formula; symmetry; case; method; substitutional energy [eV]
Ni2Zn3Ge; #227; substitutional iron impurity at the nickel site (Fe_Ni), 1 in 8; PET-OMat-S (machine-learned potential); 0.58
AuCu2Zn; I4/mmm; Ga substituting for Au, 1 in 8; PBEsol; 0.07